{"compound": "Na₂U₃Po₆", "space_group": "C2/m", "method": "r2SCAN+rVV10", "states at Fermi level with spin-orbit coupling [per eV per atom]": 0.40}
{"compound": "BaMgZnSn₂", "space_group": "I4̄m2", "method": "DFT (r2SCAN)", "states at Fermi level with spin-orbit coupling [per eV per atom]": 0.17}
{"compound": "Pd₈Sb", "space_group": "I4/mmm", "method": "DFT (r2SCAN)", "states at Fermi level with spin-orbit coupling [per eV per atom]": 0.98}
{"compound": "TaVCo", "space_group": "Imma", "method": "DFT (r2SCAN)", "states at Fermi level with spin-orbit coupling [per eV per atom]": 1.00, "cohesive energy with spin-orbit coupling [eV/atom]": 5.76}
{"compound": "LaNiIrAs₂", "space_group": "P4/nmm", "method": "DFT (r2SCAN)", "states at Fermi level with spin-orbit coupling [per eV per atom]": 0.50}
{"compound": "LaMgPtGe₂", "space_group": "I4̄m2", "method": "DFT (r2SCAN)", "states at Fermi level with spin-orbit coupling [per eV per atom]": 0.26}
{"compound": "Ba2Cu4GeSb3", "space_group": "P-4m2", "method": "DFT (r2SCAN)", "states at Fermi level with spin-orbit coupling [per eV per atom]": 0.33}
{"compound": "Ta₄C₂SbAs", "space_group": "P6̄m2", "method": "DFT (r2SCAN)", "states at Fermi level with spin-orbit coupling [per eV per atom]": 0.40}
{"compound": "AgAu₅Si", "space_group": "P4/mmm", "method": "DFT (r2SCAN)", "states at Fermi level with spin-orbit coupling [per eV per atom]": 0.32}
{"compound": "TaNi₃", "space_group": "Pmmn", "method": "DFT (r2SCAN)", "states at Fermi level with spin-orbit coupling [per eV per atom]": 0.58, "cohesive energy with spin-orbit coupling [eV/atom]": 5.64}
{"compound": "Sr₃Ir₄Ga₄", "space_group": "I4̄3m", "method": "DFT (r2SCAN)", "states at Fermi level with spin-orbit coupling [per eV per atom]": 0.52}
{"compound": "Ba₂CaPt", "space_group": "Pnna", "method": "DFT (r2SCAN)", "states at Fermi level with spin-orbit coupling [per eV per atom]": 0.46}
{"compound": "KBi(NH₃)", "space_group": "Cm", "method": "DFT (r2SCAN)", "states at Fermi level with spin-orbit coupling [per eV per atom]": 0.15}
{"compound": "SrCaIr₂N₂", "space_group": "P4̄m2", "method": "DFT (r2SCAN)", "states at Fermi level with spin-orbit coupling [per eV per atom]": 0.28}
{"compound": "PuCm2O6", "space_group": "P-3m1", "method": "DFT (r2SCAN)", "states at Fermi level with spin-orbit coupling [per eV per atom]": 0.39}
{"compound": "La3Au2", "space_group": "I4/mmm", "method": "DFT (r2SCAN)", "states at Fermi level with spin-orbit coupling [per eV per atom]": 0.86}
{"compound": "Y₆Si₂TeSe₃", "space_group": "C2/m", "method": "r2SCAN+rVV10", "states at Fermi level with spin-orbit coupling [per eV per atom]": 0.29}
{"compound": "Ti₃Fe₈Sn", "space_group": "R3m", "method": "DFT (r2SCAN)", "states at Fermi level with spin-orbit coupling [per eV per atom]": 0.51}
{"compound": "CaInBi", "space_group": "Pnma", "method": "r2SCAN+rVV10", "states at Fermi level with spin-orbit coupling [per eV per atom]": 0.25}
{"compound": "MgMn₂AuN", "space_group": "P4/mmm", "method": "DFT (r2SCAN)", "states at Fermi level with spin-orbit coupling [per eV per atom]": 0.33}
{"compound": "Ni₉Pd₂Pt", "space_group": "P4/mmm", "method": "DFT (r2SCAN)", "states at Fermi level with spin-orbit coupling [per eV per atom]": 1.26}
{"compound": "BaIr4Ga6", "space_group": "P-6m2", "method": "DFT (r2SCAN)", "states at Fermi level with spin-orbit coupling [per eV per atom]": 0.38}
{"compound": "NbWMoMn", "space_group": "F4̄3m", "method": "DFT (r2SCAN)", "states at Fermi level with spin-orbit coupling [per eV per atom]": 0.27}
{"compound": "HfFeIr", "space_group": "Imma", "method": "DFT (r2SCAN)", "states at Fermi level with spin-orbit coupling [per eV per atom]": 0.59, "cohesive energy with spin-orbit coupling [eV/atom]": 6.34}